Formula; Symmetry; Method; Fermi-level density of states g(EF) in the presence of SOC [per eV per atom]
Sr2C2I; P-1; r2SCAN+rVV10; 0.24